## Co interstitial in a-In2O3, charge state +3, averaged over the lowest-energy site in each cell
r²SCAN results
remark: this method missed its lab check; a learned potential made the glass
separation of the cobalt atom from its closest neighbor: 1.81 Å

## Co interstitial in a-Nb2O5, charge state +2, averaged over the lowest-energy site in each cell
r²SCAN results
remark: this method missed its lab check; a learned potential made the glass
separation of the cobalt atom from its closest neighbor: 1.97 Å

## an extra Co atom in amorphous Y2O3, charge -1, mean over cells' lowest sites
r²SCAN results
remark: this method missed its lab check; a learned potential made the glass; charge or spin leaves the guest in some cells
separation of the cobalt atom from its closest neighbor: 1.91 Å

## Co interstitial in a-AlN, charge state +2, averaged over the lowest-energy site in each cell
r²SCAN results
remark: this method missed its lab check; a learned potential made the glass
separation of the cobalt atom from its closest neighbor: 1.82 Å